Calculations on ScZnVO4 (space group Imma) with BEEF-vdW yield a density of states within about 0.4 eV of the Fermi energy of 0.328 states/eV per atom, a spin polarization ratio near the Fermi energy of 99.11 % and a largest single-site spin moment (m_max) of 1.775 μ_B.